Compound  Space group  System  Theory  Remark  Result
(21-30)-plane 180° domain wall of wz-MgTe  -  IDB* wall with one kink per 2.5 unit cells, moving by kink propagation  HSE06 on r²SCAN+rVV10 geometries  not checked against measurements  wall energy 72.3 mJ/m²; activation energy per unit area for moving the entire domain wall one step 54.3 mJ/m²
fragmentation of an isolated CuCl(PH3) molecule into CuCl⁻ and PH3 upon electron attachment  -  -  PBE0-D3(BJ)//ωB97X-D3(BJ)  not checked against measurements  thermochemical onset at 0 K 0.38 eV
the gas-phase reaction Co(acnac)2 → Co(acnac) + acnac  -  acnac: 4-methylamino-3-penten-2-onato  a collision-limit estimate on ωB97M-V//PBE0-D3(BJ)  not checked against measurements; a ground state's spin is unsure  log₁₀ of the upper-bound high-pressure-limit rate coefficient in s⁻¹ at 200 °C -26.4; log₁₀ of the upper-bound high-pressure-limit rate coefficient in s⁻¹ at 300 °C -18.2; log₁₀ of the upper-bound high-pressure-limit rate coefficient in s⁻¹ at 400 °C -12.4
gaseous TeH(vinyl)⁻  -  doublet, anion of: hydrido(vinyl)tellurium  ωB97X-D3(BJ)  the ion is at best metastable  net atomic charge of tellurium in the Hirshfeld scheme -0.46 e; Hirshfeld partial charge on the terminal hydrogen bound to the central tellurium -0.17 e; net Hirshfeld charge of the vinyl fragment -0.38 e; Hirshfeld atomic spin population of tellurium 0.43; Hirshfeld spin population on the terminal H atom bonded to the central Te 0.27; spin population on the CH=CH2 group (Hirshfeld) 0.31
fluorine-covered MgO(111) starting from 13.1 bridge-bonded F per nm², after 6.6 substitutions per nm² of one O by 2 F  -  0.92 nm² surface cell  r²SCAN+rVV10  a rebuilt layer, which a real surface needn't reach; from a provisional projection  mean ICOHP of the intact back bonds to F before the modification (lifted surface Mg bonded to 2 F of the added atoms) -1.32 eV; mean ICOHP of the intact back bonds to F after the modification (lifted surface Mg bonded to 2 F of the added atoms) -1.15 eV
the Al vacancy on Al-terminated D023 Al3Zr(110)  -  ideal cut, lowest-energy termination  PBEsol + transition-state theory with r²SCAN vibrations  the same calculation in r2SCAN missed its lab check on pure metals' adatoms  log10 of the defect diffusion coefficient in cm²/s at 300 °C perpendicular to [-110] -13.2; decimal logarithm of the thickness-weighted surface mass diffusivity δD in cm³/s at 100 °C, across [-110], in the stoichiometric crystal -37.1; decimal logarithm of the thickness-weighted surface mass diffusivity δD in cm³/s at 300 °C, across [-110], in the stoichiometric crystal -27.4; decimal logarithm of the thickness-weighted surface mass diffusivity δD in cm³/s at 400 °C, across [-110], in the stoichiometric crystal -24.7
surface step Al(C2H5)3Cl* + TaCl4* → Al(C2H5)2Cl* + Ta(C2H5)Cl4* on the aluminum-terminated (110) face of Al3Ta  -  -  RPBE//rev-vdW-DF2  the program warned about an electronic state; the surface itself rearranges  barrier height from the separately adsorbed reactants 1.96 eV
single Ir adatom at a B-type step on Ir(111) with 50% Sb in the edge row, at every other site  -  -  PBEsol  the same calculation in r2SCAN+rVV10 missed its lab check on barriers; the adatom is metastable, as it's lower once it enters or rearranges the surface; the added element's arrangement is assumed  energy barrier for adatom hops across the upper terrace 0.332 eV; edge-diffusion activation barrier at the lower step edge (hop mechanism) 0.862 eV; interlayer hopping barrier Ea, upper step edge → lower terrace 1.121 eV; ΔEES for the hopping mechanism, ETS(descent) − ETS(terrace) 0.739 eV; step-down diffusion barrier via atomic exchange, relative to the upper-edge site 0.517 eV; Ehrlich–Schwoebel barrier for exchange (step-descent saddle energy minus terrace saddle energy) 0.136 eV
GaAs(110), with one OH on each top Ga and one H on each top As  -  surface O atom (bonded to Ga, and to Si of the adsorbate; 0.1 Å below the adsorbate-free surface's top heavy atom) beside the adsorbed product of the step O-H* + SiMe3(NMe2) → O-SiMe3* + HNMe2, coverage 0.74 per nm²  HSE06 ΔSCF on r²SCAN+rVV10 geometries  its lab check passed, but had no case like this; the surface is metastable, as it has a lower form; the product may have lower forms  oxygen 1s ionisation energy referred to the adsorbate-free surface's vacuum level after calibration against a single measured line 534.92 eV
F_O in a-In2O3  -  O site whose first shell was In at 2.12, 2.12, 2.18 and 2.25 Å, electron chemical potential at the CBM, atomic chemical potentials set by ½F2 and ½O2  HSE06  a learned potential made the glass; not checked against measurements; one site in one model; the ion has left its site, so it's more like an interstitial near a neutral vacancy  formation energy in charge state -1 1.69 eV
α-cristobalite SiO2(101) surface with 4.9 single silanol groups per nm²  -  O atom (in C7H19HfN2O; bonded to C and Hf; accepting an H bond from O) of the adsorbed product of the step O-Hf(NEtMe)3* + MeOH → O-Hf(NEtMe)2(OMe)* + HNEtMe (earlier: Hf(NEtMe)4 binds at O-H and loses NEtMe as HNEtMe), θ = 0.61 nm⁻²  r²SCAN ΔSCF on r²SCAN+rVV10 geometries  not checked against measurements; the product may have lower forms  O 1s CLS (ref. O bonded to H and C in MeOH gas) -2.31 eV; initial-state part of the O 1s shift (relative to O bonded to H and C in gaseous MeOH) 0.04 eV; final-state (screening) part of the O 1s shift (relative to O bonded to H and C in gaseous MeOH) -2.35 eV
the reaction CH3C(CH2)O* → CH3CO* + CH2* on Cu(111)  -  -  harmonic transition-state theory on optB88-vdW//rev-vdW-DF2  the same calculation in rev-vdW-DF2 missed its lab check on barriers  log10(k1/s⁻¹), forward step, T = 200 °C -3.7; log10(k1/s⁻¹), forward step, T = 300 °C -0.8; log10(k1/s⁻¹), forward step, T = 400 °C 1.3; log10 of the backward rate constant in site⁻¹ s⁻¹ at 300 °C and unit coverages 10.7
Y–Si co-doped polar o-phase HfO2 (Pca2_1) with Y on 6.25% and Si on 3.12% of cation sites, compensated by vacancies on 1.56% of O sites  -  cell and ions relaxed to zero stress, single Hf29Y2SiO63 SQS cell, single-domain state, 1 along the long axis, 3 along P measured from the fluorite phase  LDA  not checked against measurements  piezoelectric charge coefficient (d33) -1.3 pm/V; piezoelectric charge coefficient (d31) 0.2 pm/V; piezoelectric charge coefficient (d32) -1.9 pm/V; piezoelectric charge coefficient (d15) 2.9 pm/V; piezoelectric charge coefficient (d24) 11.8 pm/V; effective thin-film piezoelectric constant d33,f, clamped in plane, along c -1.90 pm/V
gaseous SiCpF2  -  name: (cyclopentadienyl)difluorosilicon  binary-encounter-Bethe (BEB) theory on Hartree-Fock orbitals with an ωB97M-V threshold  not checked against measurements  total electron-impact ionization cross section Q_ion(10 eV) 0.274 Å²; total electron-impact ionization cross section Q_ion(12 eV) 0.906 Å²; total electron-impact ionization cross section Q_ion(15 eV) 2.01 Å²; total electron-impact ionization cross section Q_ion(20 eV) 4.50 Å²; total electron-impact ionization cross section Q_ion(30 eV) 9.07 Å²; total electron-impact ionization cross section Q_ion(50 eV) 13.3 Å²
an isolated pair of neutral I and Hf atoms  -  lowest electronic state found, spin-unrestricted  scalar-relativistic CCSD(T)  unlike r2SCAN's  net unpaired electron count at an internuclear distance of 1.6 Å 1
zinc-blende BP  F-43m  As on B's site, charge +2, no free-carrier scattering  HSE06 (partly with r²SCAN force constants) + T-matrix and Boltzmann transport  the same calculation in r2SCAN missed its lab check on dopants that give free carriers; from a small supercell, whose images affect the defect strongly  defect density threshold for 10% suppression of κph at T = 300 K 1.5e+18 cm^-3; defect density threshold for 50% suppression of κph at T = 300 K 3.5e+19 cm^-3
gaseous C2F3I  -  name: trifluoroiodoethylene  PBE0-D3(BJ)//ωB97X-D3(BJ)  -  IP_vert 9.34 eV; adiabatic IP 9.05 eV
non-crystalline Al2O3 with 7.2 surface OH groups per square nanometer  -  Mo(C6H6)2 adsorbed on a full inhibitor layer of acetylacetone (enol) (bound by Hacac + OH* → C5H7O2* + H2O; 3.6 per nm²), less one molecule per cell,, 1.11 nm² supercell  r²SCAN+rVV10  not checked against measurements; a structure isn't fully relaxed; one patch of a glass that a learned potential made; the slab has a lower form  adsorption energy of the intact molecule, negative when bound -0.55 eV
the aqueous oxidation of the Si-H bond of Si(OSiH3)3-H (a cluster model of silicon's native oxide) by H2O2 with NH3  -  3 further explicit waters, etchant at 1 mol/L, its parts already together, multistep oxidation  B3LYP-D4/C-PCM  this method missed its lab check  Gibbs energy change at 25 °C on going from the structure at the foot of the ωB97M-V barrier to the one at its top 79.0 kJ/mol
water attack facilitated by H3PO4(aq) on the SiN_x model cluster Si(NH2)2F-N(SiH3)2 with rupture of the Si–N bond  -  associative attack at 1 molar etchant, with 3 more water molecules included explicitly  PBE0-D3(BJ)/SMD//B3LYP-D4  this method missed its lab check; in ωB97M-V/SMD it lies below a neighboring minimum, so is no barrier from that side  Gibbs free energy of the second transition state (H transfer) relative to the separated reactants at 25 °C -3.6 kJ/mol; ΔG(TS5) vs. separated reactants (H transfer, 25 °C) -52.9 kJ/mol
L12 Al3Lu  Pm-3m, #221  at the r2SCAN equilibrium geometry  r²SCAN + Boltzmann transport with a constant mean free path  not checked against measurements  transverse ordinary magnetoresistance Δρ/ρ0 (three-axis mean, B × mean free path = 100 T·nm) 0.74 %; transverse ordinary magnetoresistance Δρ/ρ0 (three-axis mean, B × mean free path = 1000 T·nm) 20 %; three-axis-averaged longitudinal orbital magnetoresistance at Bλ = 100 T·nm 0.40 %; three-axis-averaged longitudinal orbital magnetoresistance at Bλ = 1000 T·nm 13 %
near-interfacial V_O in an amorphous HfO2/InGaZnO4 bilayer, both layers amorphous  -  2.4 Å into the amorphous InGaZnO4 from interface 1, total charge +2, reaction: H in the O vacancy + H on a nearby anion → the vacancy + H2  HISS + transition-state theory with a kT/h prefactor  one path at one site in one model; not checked against measurements  log10 of the forward rate constant (s⁻¹) from the ZPE-corrected barrier at 125 °C 0.9; log10 of the forward rate constant (s⁻¹) from the ZPE-corrected barrier at 400 °C 6.1; decadic logarithm of the ZPVE-corrected rate constant of the reverse reaction in s⁻¹ at 125 °C 6.4; decadic logarithm of the ZPVE-corrected rate constant of the reverse reaction in s⁻¹ at 400 °C 9.3
Ge(100)-(2×1), with one Cl on each dimer atom  -  etch step (*Ge)2(*GeCl)GeCl + HF(g) → (*Ge)2(*GeCl)GeF + HCl(g) (HF replacing Cl), 1.28 nm² cell  RPBE//r²SCAN+rVV10  r2SCAN+rVV10 missed its lab check on barriers  reaction barrier measured from the adsorbed initial state 1.03 eV; energy of the transition state with respect to the infinitely separated reactants 1.26 eV; transition-state energy relative to the adsorbed products 0.49 eV; ΔE_overall (maximum of later-state minus earlier-state energy, incl. desorption) 1.26 eV
TiSi2  Fddd  C54 structure, axes b < a < c, in tension along [110], other stresses relaxed  r2SCAN  this method missed its lab check  ideal tensile strength (first maximum of the true stress) 23.0 GPa; ratio of theoretical strength to Young's modulus (σth/E) 0.078
substitutional Hf on an In site with added H near the amorphous HfO2/amorphous In3GaZn2O8 interface  -  3.1 angstroms inside the In3GaZn2O8 (amorphous) from interface 1  HISS  one site in one model; shallow levels aren't counted  q for E_VBM ≤ EF ≤ E_CBM in a-In3GaZn2O8 2 e
gas-phase reaction Ru(tmm)(CO)2 + HOSiH2OSiH2OH → RuH(OSiH2OSiH2OH)(tmm)(CO)2  -  second reactant: a molecular model of a pair of neighbouring silanols; surface modeled: silica; tmm: trimethylenemethane  transition-state theory with Eckart tunneling on ωB97M-V//ωB97X-D3(BJ)  not checked against measurements; in ωB97M-V at 300 °C it's limited by the product's own Gibbs energy, so only an upper bound; the pair has a much lower bound form, so the molecule may stay on the site instead; the new group bends back onto the metal, which a surface may not allow; a proton relay through the neighboring OH wasn't searched, and can be far lower; a species has a lower, rearranged form; needs a change of spin, so may be far slower; a species is a high-lying triplet, not what would really form  log10 of the singlet-channel reaction efficiency k/k_coll at 100 °C in the high-pressure limit -23.2; log10 of the singlet-channel reaction efficiency k/k_coll at 200 °C in the high-pressure limit -19.5; log10 of the singlet-channel reaction efficiency k/k_coll at 300 °C in the high-pressure limit -17.1; log10 of the singlet-channel reaction efficiency k/k_coll at 400 °C in the high-pressure limit -15.3
polar orthorhombic (Pca21) HfO2 with Nd on 6.25% of the cation sites and compensating vacancies on 1.56% of the O sites  -  zero external stress, random alloy modelled by one Hf30Nd2O63 SQS  HSE06 on r²SCAN+rVV10 geometries  not checked against measurements; 4f levels left out  calculated electronic band gap (counting any defect levels) 4.94 eV
beta-silicon nitride  -  (C_{Si}–C_{Si}) defect complex, charge +1, Cs symmetry, local vibrational mode: the 2nd highest of 5  r2SCAN  -  harmonic isotopic shift Δν of the doubly labelled ¹³C₂ defect relative to the ¹²C₂ defect -27.4 cm-1
In-Ga-Zn oxide (amorphous, 1:3:6 metal atomic ratio)  -  O atom (bonded to 3 In and 1 Ga; to 2 In and 1 Ga without the defect; 3.18 Å from the defect) at an O vacancy holding two H (charge 0; as two H on metals; the missing O was bonded to 1 In, 1 Ga and 2 Zn; nearest metals Ga at 1.8 Å, Zn at 1.8 Å, Zn at 2.5 Å, In at 2.9 Å and Zn at 3.5 Å)  LAK on r²SCAN geometries  such values missed their lab check; a learned potential made the glass; includes a lasting rearrangement of the glass  NQCC C_Q for ¹⁷O 1.35 MHz
Si(111) with a full layer of H, one on each top Si atom  -  etch step (*Si)3Si• + HF(g) → (*Si)3SiF + H(g) (the dangling bond taking F from HF), 1.15 nm² surface cell  r²SCAN+rVV10  not checked against measurements  E_ads of the reactant prior to reaction (more negative = stronger binding) -0.18 eV; reaction energy at infinite separation of both reactants and products 0.14 eV
the gas-phase dissociation GaMe(SH) → GaMe + SH  -  -  PBE0-D3(BJ)//ωB97X-D3(BJ)  not checked against measurements  bond strength (BDE, 0 K) 2.14 eV
clean Ru(0001)  -  RuO4 adsorbed on a full inhibitor layer of methanethiol (bound by MeSH → CH3S* + ½ H2; 6.3 per nm²), less one molecule per cell,, 10 Pa gas pressure, 1.57 nm² cell  transition-state theory on rev-vdW-DF2//r²SCAN+rVV10  not checked against measurements; the inhibitors move aside, over an unknown barrier; with estimated vibrations  lg θeq for molecular adsorption at 250 °C, with no reactions considered 0.0